DFT results

CrP, (100) film, about 9 Å thick, with V for the outermost Cr by HSE06 hybrid DFT => calculated electronic band gap 0.00 eV
LiTaNb2O8 (space group P-1) by HSE06 hybrid DFT => calculated electronic band gap 4.81 eV